Crystal  Symmetry  System  Functional  Remark  Result
Ti2TaNbC4  No. 99  (110) slab, 6.6 Å film  GGA-PBEsol  -  near-Fermi-level density of states (DOS, window half-width ≈ 0.2 eV) 0.227 states/eV per atom
GaAl5As3Sb3  Pm  neutral As vacancy (site 2 of 3), 24-atom cell  r²SCAN  doubtful  total magnetization of the cell 0.929 μB